{"compound": "the reaction COH* → OH* + C* on Rh(100)", "method": "optB88-vdW//rev-vdW-DF2", "remark": "the same calculation in rev-vdW-DF2 missed its lab check", "activation energy from the adsorbed reactant [eV]": 1.14}
{"compound": "Mo((CH3)3CN)2Cl2(ads) → Mo((CH3)3CN)2Cl(ads) + Cl(ads) on the Mo(110) surface precovered with 11.4 Si atoms per nm²", "system": "in-plane cell area 1.75 nm²", "method": "RPBE//rev-vdW-DF2", "remark": "the surface itself rearranges; an adsorbed state may be short-lived; the reactant is unbound in this method, so this means little", "activation energy from the adsorbed reactant [eV]": 0.23}